DFT results

Crystal; Symmetry; Case; Method; Result
GaBF4; Pnma, no. 62; conduction electrons; HSE06 + spin-orbit coupling; "Seebeck coefficient (1e+18 cm⁻³ doping, 300 K) -535 uV/K; Seebeck coefficient (1e+19 cm⁻³ doping, 300 K) -339 uV/K; Seebeck coefficient (1e+20 cm⁻³ doping, 300 K) -156 uV/K; Seebeck coefficient (1e+21 cm⁻³ doping, 300 K) -53 uV/K"
zinc gallium sulfide; P-42m, no. 111; -; r2SCAN; "ordinary refractive index 2.364; index of refraction for c-polarized light 2.340"
hollandite-type BaRu6O12; -; at 600 K; r2SCAN; "frequency at 50% cumulative lattice thermal conductivity 57 1/cm; frequency at 90% cumulative lattice thermal conductivity 220 1/cm"
ZnP3O9; Cc, no. 9; -; r2SCAN; "F_vib including zero-point energy at 50 K 91 meV atom⁻¹; F_vib including zero-point energy at 100 K 90 meV atom⁻¹; F_vib including zero-point energy at 200 K 81 meV atom⁻¹; F_vib including zero-point energy at 298 K 66 meV atom⁻¹; F_vib including zero-point energy at 600 K -11 meV atom⁻¹; F_vib including zero-point energy at 1000 K -164 meV atom⁻¹"
Mg2SbO2(AsO4); Cmcm; -; r2SCAN; "ε_∞ 3.31; ionic dielectric constant ε_ion 10.4; refractive index 1.82; refractive index anisotropy (Δn) 0.128; reflectance in the transparent region below the gap 0.085; optical polarizability 13.5 Å³ per formula unit"
rubidium hexafluoroarsenate(V); R-3, no. 148; conduction electrons; r²SCAN + spin-orbit coupling; "Seebeck coefficient (1e+18 cm⁻³ doping, 300 K) -477 uV/K; Seebeck coefficient (1e+19 cm⁻³ doping, 300 K) -282 uV/K; Seebeck coefficient (1e+20 cm⁻³ doping, 300 K) -112 uV/K; Seebeck coefficient (1e+21 cm⁻³ doping, 300 K) -28 uV/K"
Ga2SiSe; I-42d; -; r2SCAN; "elastic tensor component C11 98.0 GPa; elastic tensor component C12 48.9 GPa; elastic tensor component C13 45.0 GPa; elastic tensor component C33 103 GPa; elastic tensor component C44 47.4 GPa; elastic tensor component C66 50.2 GPa"
tetragonal Ba2YCu3O6; -; at 600 K; r2SCAN; "median mean free path of heat carriers 3.6 nm; median group velocity v_g of the heat carriers 2.3 km s⁻¹; median phonon lifetime (heat-carrying modes) 2.1 ps"
Ba3Ag2S4; C2/m; -; r²SCAN+rVV10; c_v at 298 K 0.285 J g⁻¹ K⁻¹
CaRu2O6; P-31m, no. 162; -; PBEsol+U; "ν of the strongest IR band 484 1/cm; absolute infrared intensity of the most intense band 9291 km/mol; total integrated IR intensity 12423 km/mol; max. polar LO freq. 670 1/cm"
Ag3InAl2Se6; I-4; electrons; HSE06 + spin-orbit coupling; "Seebeck coefficient (1e+18 cm⁻³ doping, 600 K) -348 uV/K; Seebeck coefficient (1e+19 cm⁻³ doping, 600 K) -165 uV/K; Seebeck coefficient (1e+20 cm⁻³ doping, 600 K) -47 uV/K"
NiInF6; P-1, no. 2; at 300 K; r²SCAN+U; "lattice thermal conductivity 5.3 W m-1 K-1; lattice thermal conductivity κ_l in the absence of isotopic disorder 5.3 W m-1 K-1; lattice thermal conductivity including grain-boundary scattering (100 nm grains) 3.9 W m-1 K-1; lattice thermal diffusivity (D_lat) 1.9 mm²/s; volumetric heat capacity at constant volume 2.78 MJ/(m³ K); specific-heat-weighted anharmonic phonon linewidth in percent of frequency 3.2"